Calculated properties

* oxygen solute at the Σ11[1-10](113) symmetrical tilt grain boundary in face-centered cubic iridium, solute coverage of one atom per 0.86 nm²: r2SCAN (remark: not checked against measurements) free-surface segregation energy from a substitutional site in bulk Ir (negative if bound) (solute left where the cleavage finds it) -2.94 eV